Calculated properties

Q: What does GW (G0W0@PBE) give for cubic calcium difluoride?
A: The theoretical band gap is 10.63 eV.
As measured, it has a band gap of 12.0 eV (298 K).

Q: What does PBE+D3(BJ) give for VHfTaTe₆ (P3m1, No. 156)?
A: The net magnetic moment is 0.14 μB/atom.

Task: estimate the optB88-vdW result for CaFCl (P4/nmm, No. 129) (ε_biax = +1.5% in the (001) plane, all other strains zero).
Answer: energy relative to the unstrained cell 3.400 meV/atom and mean in-plane stress, positive in tension 1.994 GPa

Q: What does DFT-PBEsol give for Li₂HSCl (Imma, No. 74)?
A: The mean electron effective mass is 0.59 m_e.

Task: estimate the DFT-PBEsol result for Ca₃SrNb₂O₉ (P-3m1, No. 164).
Answer: theoretical band gap 3.00 eV

Task: estimate the DFT-PBE result for ordered Sc₀.₅In₀.₅N (Cmmm, No. 65).
Answer: theoretical band gap 1.02 eV

Task: estimate the DFT-PBE result for Fe₅GeSi₂ (Pbam, No. 55).
Answer: lattice constant a 4.877 Å, lattice constant b 9.518 Å and lattice constant c 3.865 Å

Q: What does DFT-PBE give for Ag2Cu3NiSn2 (Pm)?
A: The density of states within about 0.2 eV of the Fermi level is 0.374 states/eV per atom.